Calculated properties

- hydroxylated α-cristobalite SiO2(101) with 4.9 single silanols per nm², reaction O-H* + B(OEt)3 → O-B(OEt)2* + EtOH (first ligand exchange), in-plane supercell area 1.63 nm²: HSE06-D3(BJ)//r2SCAN+rVV10 (remark: r2SCAN+rVV10 missed its lab check on barriers; a higher saddle may lie on the way) E_a (relative to the adsorbed state) 1.10 eV, ΔE‡ measured from the infinitely separated reactants 0.00 eV, reverse barrier from the adsorbed products 0.96 eV, max(E_j − E_i) over all states i and later states j of the reaction path, including the desorbed state 1.10 eV